Simulation summary

non-spin-polarized r²SCAN+rVV10//rev-vdW-DF2 in VASP gives the reaction SiClI* → SiCl* + I* on MnP-type RhSi(011) (remark: the same calculation in rev-vdW-DF2 missed its lab check; these minima needn't be the lowest) a forward reaction barrier relative to the local minimum directly before the TS of 0.358 eV and an intrinsic reverse barrier from the local minimum adjoining the transition state on the product side of 0.396 eV.